Calculated properties

| crystal | case | functional | remark | log10 of the defect's diffusivity in cm²/s (charge +1, at 100 °C) | log10 of the defect's diffusivity in cm²/s (charge +1, at 200 °C) | log10 of the defect's diffusivity in cm²/s (charge +1, at 300 °C) | log10 of the defect's diffusivity in cm²/s (charge +1, at 400 °C) |
|---|---|---|---|---|---|---|---|
| interstitial H in amorphous In-Ga oxide (In:Ga = 1:2) | 180-atom sample no. 2 | HSE06 + transition-state theory with r²SCAN prefactors | a learned potential made the glass; the activation energy is too high, to judge by measurements | -16.8 | -13.6 | -11.6 | -10.2 |